Simulation summary

Task: estimate the r²SCAN result for Ca3CoIn3Sn2 in P-62m, hexagonal.
Answer: average Bader volume of Ca 14.6 Å³, average Bader volume of Co 19.2 Å³, average Bader volume of In 27.7 Å³ and average Bader volume of Sn 38.3 Å³